Simulation summary

2H-MoSe2 (P63/mmc) with a substitutional Nb_Mo density of 5.0×10²⁰ cm⁻³ (3.12% of the Mo sublattice) (bulk layered host at its undoped r2SCAN+rVV10 lattice constants, regularly spaced neutral dopants, without spin-orbit effects) was studied in LAK on r²SCAN+rVV10 geometries (remark: not checked against measurements), where its ratio of free-hole concentration to dopant concentration equals 1.

Si (Fd-3m) with Al on 3.12% of the Si sites (1.5×10²¹ cm⁻³) (periodic array of neutral dopants, at the undoped r2SCAN lattice, no spin-orbit coupling) was studied in HSE06 on r²SCAN geometries (remark: not checked against measurements), where its ratio of free-hole concentration to dopant concentration equals 1 and its calculated undoped band-gap energy E_g0 equals 1.142 eV.